Ti₅NiSb₃ (space group P6₃/mcm) was studied in r²SCAN, where its heat of formation equals -0.6 eV atom⁻¹.
Within r²SCAN, Ba4HfO6 (space group R-3c) is found to have an avg. Bader vol. (Ba) of 24.5 Å^3, an avg. Bader vol. (Hf) of 9.9 Å^3 and an avg. Bader vol. (O) of 15.6 Å^3.
Within r²SCAN, Mg₃Au₁₃ (space group P4mm) is found to have a heat of formation of -0.3 eV atom⁻¹.
Within r²SCAN, ScCu₂Ag (space group Fm3̄m) is found to have a cell volume per atom of 15 Å^3/atom.
Within r²SCAN, Pd₆Ag₅Bi (space group Cmmm) is found to have a heat of formation of -0.1 eV atom⁻¹.
Hg2PCl2 (space group C2/m) was studied in r2SCAN+rVV10, where its modulus of rigidity equals 17.3 GPa, its Young modulus equals 47.1 GPa, its Poisson's ratio σ equals 0.37, its mass density equals 7.09 g/cm3, its bulk modulus equals 56.6 GPa and its elastic anisotropy (universal index) equals 2.0.
Within r²SCAN, Sc2GaS4 (space group Fd-3m) is found to have a 400–700 nm absorption cross section per volume of a sphere in water in the small-particle limit of 2.4 μm²/μm³ and a 700–1350 nm absorption cross section per volume of a sphere in water in the small-particle limit of 15 μm²/μm³.
Within r2SCAN+rVV10, GeOF₂ (space group P2₁) is found to have a modulus of rigidity of 13.9 GPa, a Young modulus of 32.8 GPa, a Poisson's ratio σ of 0.18, a mass density of 3.93 g/cm3, a bulk modulus of 16.6 GPa and an elastic anisotropy (universal index) of 0.50.